Relaxed structures from a DFT study of B on N's site in YAl3N4 (Cm)

They can include metastable forms and reference structures, such as a clean host or a free molecule. Learned potentials proposed many of the starting structures, and made any amorphous part.

A periodic cell (Al27BN35Y9, charge +6), relaxed in r2SCAN with forces of up to 0.15 eV/Å left:
72
Lattice="0 -9.8123 0 9.1326 0 5.0285 -8.6343 -4.9061 5.0669" pbc="T T T"
N 0.379 -8.161 1.284
N 0.168 -4.93 1.345
N 0.436 -1.626 1.282
Al 2.189 -1.63 1.63
B -2.556 -10.464 2.018
Al 2.051 -8.174 2.007
Al 1.861 -4.873 2.124
Al -1.265 -4.93 2.49
N -1.564 -9.873 2.718
Al -0.501 -8.172 2.826
Al -0.401 -1.692 2.853
N 4.674 -1.606 3.247
N 4.642 -8.134 3.295
N -1.118 -6.565 3.492
N 4.656 -4.856 3.476
N -1.138 -3.294 3.459
Al 6.385 -8.149 3.806
N -4.717 -9.886 3.876
N -4.613 -12.99 3.96
N 1.132 -8.232 3.98
N -4.673 -6.486 4.034
N 7.113 -3.201 3.953
N 0.913 -11.37 4.139
N 1.362 -4.852 4.053
Al 6.227 -1.578 4.283
Al -5.526 -8.22 4.42
Al 6.287 -4.868 4.427
Al -5.531 -4.793 4.461
Al 0.431 -6.438 4.624
Al -5.506 -11.421 4.712
Al 0.348 -3.353 4.678
Y 3.051 -1.758 4.659
Y -2.675 -9.771 4.831
Y -2.679 -13.024 5.042
Y 9.103 -9.796 5.036
Y 3.244 -8.109 4.976
Al 0.91 -9.786 5.111
Y -2.688 -6.478 5.053
Y 9.052 -3.258 5.062
Y 3.266 -4.79 5.171
N 2.705 -9.908 6.076
N -2.6 -11.314 6.318
N -2.564 -8.206 6.272
N 5.699 -11.27 6.383
N 3.388 -6.543 6.406
N -5.674 -4.844 6.422
N -2.466 -4.83 6.396
N 3.428 -2.938 6.448
N -5.717 -8.238 6.464
N 6.021 -4.861 6.546
N 0.1 -13.025 6.61
N -5.79 -11.398 6.596
N 0.128 -6.519 6.555
N -0.027 -9.717 6.715
Al -0.919 -11.344 7.11
Al -0.782 -4.906 7.129
Al -0.954 -8.104 7.171
Al 5.139 -3.27 7.166
Al 3.843 -10.824 7.299
Al 4.879 -6.155 7.321
Al -3.999 -8.22 7.417
Al -4.006 -4.878 7.393
Al 1.863 -12.989 7.525
Al -4.062 -11.319 7.463
Al 1.858 -6.504 7.54
Al 1.628 -9.665 7.62
N 2.138 -11.319 8.473
N 1.96 -8.104 8.538
N 2.001 -4.819 8.458
N -1.452 -11.406 8.973
N -1.454 -4.888 8.984
Y 0.52 -11.446 10.063

A periodic cell (Al27BN35Y9, charge +5, atomic moments summing to 0.4 μB), relaxed in r2SCAN with forces of up to 0.18 eV/Å left:
72
Lattice="0 -9.8123 0 9.1326 0 5.0285 -8.6343 -4.9061 5.0669" pbc="T T T"
N 0.409 -8.168 1.297
N 0.177 -4.92 1.344
N 0.436 -1.627 1.28
Al 2.193 -1.623 1.617
B -2.571 -10.425 2.009
Al 2.086 -8.179 2.029
Al 1.871 -4.869 2.123
Al -1.268 -4.928 2.482
N -1.556 -9.873 2.72
Al -0.482 -8.166 2.833
Al -0.41 -1.687 2.85
N 4.648 -8.122 3.266
N 4.673 -1.594 3.261
N -1.077 -6.552 3.496
N 4.671 -4.847 3.466
N -1.143 -3.293 3.455
N -4.727 -9.901 3.874
N -4.616 -13.001 3.959
N 1.167 -8.224 3.997
N -4.668 -6.516 3.956
N 7.112 -3.18 3.951
N 0.901 -11.359 4.139
Al 6.315 -8.108 4.083
N 1.371 -4.827 4.051
Al 6.223 -1.56 4.301
Al -5.525 -8.22 4.394
Al 6.295 -4.856 4.437
Al -5.516 -4.828 4.415
Al 0.462 -6.431 4.64
Al -5.511 -11.434 4.712
Al 0.341 -3.346 4.677
Y 3.034 -1.77 4.653
Y -2.681 -9.762 4.824
Y -2.685 -13.022 5.042
Y 9.092 -9.79 5.044
Y 3.342 -8.141 5.039
Y -2.697 -6.483 5.003
Al 0.92 -9.773 5.118
Y 9.05 -3.256 5.054
Y 3.278 -4.786 5.165
N 2.687 -9.94 6.088
N -2.6 -11.3 6.299
N -2.569 -8.19 6.26
N 5.699 -11.269 6.392
N 3.309 -6.508 6.387
N -5.655 -4.854 6.403
N -2.477 -4.857 6.353
N -5.711 -8.229 6.457
N 6.022 -4.865 6.523
N 3.423 -2.937 6.456
N 0.09 -13.021 6.607
N -5.782 -11.392 6.595
N 0.106 -6.5 6.569
N -0.04 -9.716 6.716
Al -0.941 -11.358 7.127
Al -0.826 -4.877 7.146
Al -0.961 -8.089 7.165
Al 4.949 -6.351 7.185
Al 5.129 -3.305 7.171
Al 3.848 -10.84 7.295
Al -3.992 -8.207 7.414
Al -3.981 -4.866 7.391
Al 1.851 -12.994 7.527
Al -4.045 -11.321 7.462
Al 1.831 -6.49 7.535
Al 1.615 -9.681 7.625
N 2.123 -11.331 8.487
N 1.951 -8.109 8.527
N 1.983 -4.817 8.47
N -1.478 -14.671 8.998
N -1.445 -11.383 8.979
Y 0.516 -11.45 10.081

A periodic cell (Al27BN35Y9, charge -2), relaxed in r2SCAN with forces of up to 0.40 eV/Å left:
72
Lattice="0 -9.8123 0 9.1326 0 5.0285 -8.6343 -4.9061 5.0669" pbc="T T T"
N 0.129 -8.175 1.407
N 0.153 -4.911 1.403
N 0.129 -1.638 1.406
N 2.85 -6.515 1.598
N 2.849 -3.303 1.601
Al 1.812 -8.15 2.199
Al 1.855 -4.909 2.179
Al 1.818 -1.66 2.196
Al -1.337 -8.169 2.516
Al -1.363 -4.91 2.501
Al -1.337 -1.645 2.515
N 2.729 -9.802 2.614
N 4.959 -8.157 3.432
N 4.825 -4.906 3.447
N 4.957 -1.655 3.432
N -1.227 -9.814 3.48
N -1.317 -6.515 3.537
N -1.31 -3.303 3.533
N -4.515 -6.591 3.782
N -4.517 -3.22 3.781
N -4.633 -9.809 3.913
N 1.253 -4.909 4.036
N 1.147 -8.099 4.071
N 1.156 -1.714 4.066
Al -5.444 -4.905 4.175
Al -5.461 -11.5 4.401
Al -5.461 -8.12 4.401
Al 0.375 -9.814 4.511
Al 6.506 -8.194 4.494
Al 6.429 -4.906 4.472
Al 6.506 -1.62 4.492
Al 0.319 -6.513 4.556
Al 0.322 -3.302 4.553
Y 3.229 -8.229 4.828
Y 3.231 -1.584 4.835
Y -2.733 -9.81 5.033
Y 3.256 -4.908 5.014
Y -8.514 -11.459 5.098
Y -8.513 -8.171 5.102
Y -8.25 -4.905 5.089
Y -2.803 -6.398 5.231
Y -2.803 -3.396 5.218
N 3.425 -6.633 6.242
B -5.579 -4.915 6.165
N 3.425 -3.184 6.243
N 3.387 -9.812 6.281
N -2.521 -11.464 6.369
N -2.522 -8.155 6.37
N 6.069 -4.907 6.435
N 0.127 -9.812 6.542
N 6.109 -8.204 6.463
N 0.128 -6.569 6.542
N 0.132 -3.242 6.541
N 6.108 -1.608 6.463
Al 5.138 -6.601 7.013
Al 5.139 -3.213 7.011
Al -0.809 -11.441 7.144
Al 5.091 -9.811 7.055
Al -0.81 -8.181 7.145
Al -0.741 -4.905 7.158
Al 1.938 -9.811 7.447
Al 1.936 -6.584 7.372
Al 1.936 -3.226 7.373
Al -3.965 -11.439 7.538
Al -3.967 -8.186 7.538
Al -3.938 -4.905 7.611
N 2.072 -4.904 8.193
N 2.056 -11.449 8.442
N 2.053 -8.171 8.442
N -1.296 -11.429 9.022
N -1.295 -8.195 9.024
N -1.199 -4.906 9.042

A periodic cell (Al27BN35Y9, charge -2), relaxed in DD-RSH-CAM with forces of up to 0.23 eV/Å left:
72
Lattice="0 -9.8123 0 9.1326 0 5.0285 -8.6343 -4.9061 5.0669" pbc="T T T"
N 0.179 -8.152 1.411
N 0.215 -4.911 1.418
N 0.164 -1.684 1.435
N 2.697 -9.813 2.441
N 2.803 -6.541 2.4
Al -1.338 -8.158 2.518
Al 1.699 -8.107 2.452
Al -1.306 -4.915 2.548
Al 1.755 -4.909 2.471
Al -1.34 -1.652 2.537
Al 1.705 -1.738 2.454
Al 4.704 -6.532 2.629
N 2.813 -3.295 2.641
Al 4.713 -3.276 2.648
Al -5.36 -11.45 3.475
N -1.317 -9.804 3.494
N 5.052 -8.208 3.47
N 5.026 -4.917 3.543
N 5.062 -1.608 3.509
N -4.559 -9.807 3.618
N -4.496 -6.523 3.586
N -1.366 -6.545 3.558
N -1.37 -3.287 3.564
N -4.504 -3.24 3.644
Al -5.429 -8.117 3.893
Al -5.454 -4.909 3.999
N 1.041 -11.451 4.222
N 1.061 -8.167 4.216
N 1.029 -4.921 4.229
Al 6.603 -8.193 4.484
Al 6.577 -4.904 4.508
Al 6.607 -1.621 4.516
Al 0.245 -9.808 4.602
Al 0.213 -6.544 4.645
Al 0.218 -3.279 4.631
Y 3.246 -8.178 4.781
Y 3.212 -4.871 4.806
Y 3.23 -1.647 4.771
Y -8.359 -11.441 5.08
Y -2.856 -9.8 5.055
Y -8.321 -8.184 5.083
Y -8.222 -4.928 5.141
Y -2.888 -13.2 5.216
Y -2.923 -6.433 5.218
N 3.427 -6.542 6.136
B -5.381 -5.014 6.112
N 3.413 -9.829 6.179
N 3.436 -3.227 6.219
N -2.596 -11.464 6.38
N -2.582 -8.153 6.405
N 6.164 -8.17 6.388
N 6.192 -4.905 6.417
N 6.158 -1.627 6.428
N 0.006 -9.808 6.546
N 0.029 -13.059 6.568
N 0.042 -6.563 6.574
Al 5.196 -9.769 6.846
Al 5.183 -6.524 6.855
Al 5.226 -3.301 6.883
Al -0.867 -11.437 7.164
Al 1.832 -9.783 7.235
Al -0.856 -8.172 7.181
Al 1.887 -6.538 7.238
Al -0.778 -4.915 7.187
Al 1.844 -3.28 7.26
Al -3.852 -4.923 7.667
N 1.996 -11.43 8.232
N 2.003 -8.17 8.187
N 2.001 -4.901 8.173
N -1.166 -11.447 9.057
N -1.161 -8.175 9.073
N -1.103 -4.908 9.086
